{"compound": "fluorinated monoclinic HfO2(-111), with 18.3 F per nm²", "system": "recoil ejection of HfF from the surface, kick along the outward normal to the group HfF as a whole with ligands that it shared with its neighbours, which has 4 Hf-O, 3 Hf-F and 1 F-Hf bonds to the surface and whose Hf lies 2.72 Å below the highest atom, 1.31 nm² cell at 0 K", "method": "RPBE on r²SCAN geometries", "remark": "not checked against measurements", "energy to remove a neutral HfF fragment to infinity without any relaxation [eV]": 16.87}